triclinic MgCd5S2Te4 (P1), Cd-site In (site 4 of 5), 1 in every 10 substituted by DFT (PBEsol) => theoretical widest gap near the Fermi level 0.233 eV, theoretical gap between filled and empty levels 0.000 eV
tetragonal gold monochloride (I41/amd) by HSE06 hybrid DFT => theoretical widest gap near the Fermi level 3.272 eV, theoretical gap between filled and empty levels 3.272 eV
chalcopyrite AIS, In-site W, 1 in every 8 substituted by r2SCANh (remark: doubtful: the moment doesn't fit the electron count, so bands are partly filled on this k-mesh) => theoretical widest gap near the Fermi level 0.749 eV, theoretical gap between filled and empty levels 0.000 eV, net spin moment of the cell 1.25 μB, largest spin moment on one atom 0.853 μB [measured: undoped AgInS2 (chalcopyrite, I-42d): band gap = 1.9 eV (direct, at unspecified low temperature, electroreflectance)]
KTlTeSe4 (Cm) by DD-PBE0 => theoretical widest gap near the Fermi level 1.181 eV, theoretical gap between filled and empty levels 1.181 eV
yavapaiite-type BaZrP2O8, O-site N (site 3 of 3), 1 in every 24 substituted by r2SCAN meta-GGA => theoretical widest gap near the Fermi level 2.935 eV, theoretical gap between filled and empty levels 1.406 eV
Mg11SbZn6S18 (P1) by DFT-LDA (remark: doubtful) => theoretical widest gap near the Fermi level 0.935 eV
trigonal Ga3BN3P (P3m1), neutral Ga monovacancy (site 3 of 3), 32-site supercell by HSE06 hybrid DFT (remark: doubtful: the moment doesn't fit the electron count, so bands are partly filled on this k-mesh) => theoretical widest gap near the Fermi level 0.710 eV, theoretical gap between filled and empty levels 0.000 eV, net spin moment of the cell 1.444 μB, largest spin moment on one atom 0.536 μB
orthorhombic MgVO3 (Cmcm) by r2SCAN meta-GGA (remark: doubtful) => theoretical widest gap near the Fermi level 2.018 eV
trigonal Ga6P4AsSb (P3m1) by HSEsol => theoretical widest gap near the Fermi level 0.538 eV, theoretical gap between filled and empty levels 0.538 eV
monoclinic Zn8SeTe7 (Cm), neutral interstitial Zn, 32-site supercell by r2SCAN meta-GGA => theoretical widest gap near the Fermi level 0.330 eV, theoretical gap between filled and empty levels 0.065 eV
monoclinic zirconium germanate (C2/c), Zr-site Hf, 1 in every 4 substituted by PBE0 => theoretical widest gap near the Fermi level 6.600 eV, theoretical gap between filled and empty levels 6.600 eV
aluminum nitride by HISS => theoretical widest gap near the Fermi level 6.769 eV, theoretical gap between filled and empty levels 6.769 eV [measured: band gap = 6.2 eV (wurtzite, 300 K, direct)]